r2SCAN+D3(BJ)-ATM gives the As3GaIn4P2(100) surface [C2, #5] (t_film = 18.7 Å) an electron affinity of 3.60 eV.

When Lu2O3 (Ia-3) is measured, the electron affinity is 2 eV. r2SCAN+D3(BJ)-ATM predicts that the monoclinic lutetium sesquioxide(100) surface [C2/m, #12] (t_film = 11.2 Å) has an electron affinity of 1.65 eV.

r2SCAN+D4 gives a free-standing 2D crystal of magnesium cadmium chloride (MgCd2Cl6) an electron affinity of 3.50 eV.

r2SCAN+SOC gives the (11-20) surface of Zr2N2Te [P63/mmc] (7.3 Å film) an electron affinity of 4.43 eV.

r2SCAN meta-GGA predicts that the (11-20) surface plane of neodymium oxysulphide (Nd2O2S) [P-3m1, #164] (t_film = 3.9 Å) has an electron affinity of 2.65 eV.

In the lab, ZrO2 (phase not stated) shows an electron affinity of 2.5 eV. DFT-LDA gives the (010) surface plane of zirconium(IV) oxide (ZrO2) [C2/m, #12] (t_film = 10.4 Å) an electron affinity of 2.81 eV.

HISS gives a (001) film of MgAs2 (about 8 Å thick, with Bi for the outermost As) an electron affinity of 3.07 eV.

TM predicts that the As2Ga5N2Sb(11-20) surface [R3m, #160] (t_film = 7.4 Å) has an electron affinity of 3.77 eV.